Computed values

LaTlO in No. 129
functional: r2SCAN
mean atomic volume: 24.0 Å³/atom